| compound | system | method | remark | segregation energy from its most stable site in bulk Ru (negative if bound) [eV] |
|---|---|---|---|---|
| Ir diffusion along the (10-12)[1-210] symmetric tilt grain boundary in hcp Ru | - | DFT (r2SCAN) | this method missed its lab check | 0.03 |
| Ti transport along the coincidence interface of Ru(0001) with TiN(111), N-terminated | 16:13 surface unit cells, twist angle 13.9°, in-plane strain in TiN of 0.3% and 0.3% | DFT (r2SCAN) | this method missed its lab check; an idealized interface | -2.17 |